{"compound": "HfAu6Ga", "space_group": "P4/mmm, #123", "method": "DFT-LDA", "remark": "doubtful: it includes the strain energy of another functional's geometry", "E_f [eV/atom]": -0.20}
{"compound": "yttrium selenide fluoride (YSeF)", "space_group": "P4/nmm, #129", "method": "RPA@r2SCAN", "E_f [eV/atom]": -3.15}
{"compound": "ZrSn2S6", "space_group": "R-3, #148", "method": "vdW-DF3-opt2", "E_f [eV/atom]": -0.84}
{"compound": "HfZrSnC", "space_group": "P-6m2, #187", "method": "r2SCAN meta-GGA", "E_f [eV/atom]": -0.89}
{"compound": "Cd5HgS4Se2", "space_group": "P3m1, #156", "method": "PET-OMAD-S+D3(BJ) (machine-learned potential)", "E_f [eV/atom]": -0.53}
{"compound": "Al2CS", "space_group": "I-42d, #122", "method": "GGA-PBEsol", "E_f [eV/atom]": -0.58}
{"compound": "In2Al3N3P2", "space_group": "R3m, #160", "method": "optPBE-vdW", "E_f [eV/atom]": -0.45}
{"compound": "ZrTiV2N4", "space_group": "Pmmm", "method": "AM05", "remark": "doubtful: it includes the strain energy of another functional's geometry", "E_f [eV/atom]": -1.59}